## NaPt2Se3 (space group P63mc)
HSE06 results
cell volume per atom: 23.2 Å³ per atom

## AgWO3(OH)·H2O (space group No. 4)
r²SCAN+rVV10 results
cell volume per atom: 10.3 Å³ per atom

## V3MoP4 (space group No. 187)
r2SCAN results
cell volume per atom: 13.6 Å³ per atom

## SrAlSnH (space group No. 156)
r²SCAN+rVV10 results
cell volume per atom: 22.1 Å³ per atom